Simulation summary

Cs1 O1 Rb1 in C2/m, orbitals: Cs O Rb
functional: r²SCAN+rVV10
monolayer CBM Cs(s) fraction: 23 %
proportion of cesium d states at the conduction-band edge of an isolated monolayer: 5 %
monolayer CBM O(s) fraction: 4 %
proportion of oxygen p states at the bottom of the conduction band of a free-standing single layer: 0.0 %
monolayer CBM Rb(s) fraction: 19 %